## C2SiTi3 in P6_3/mmc, manganese diffusing by the vacancy mechanism, replacing silicon, with a silicon-site vacancy as its partner
RPBE on r²SCAN geometries results
local magnetic moment on Mn in the transition state: 2.83 Bohr magnetons